Simulation summary

| Crystal | System | Method | Remark | ¹⁷O C_Q [MHz] |
|---|---|---|---|---|
| InGaZnO<sub>4</sub> in the amorphous phase | O atom (bonded to 1 In and 2 Zn at 1.92 to 2.04 Å), quenched sample no. 7, free of defects | LAK on r²SCAN geometries | such values missed their lab check; a learned potential made the glass | 5.49 |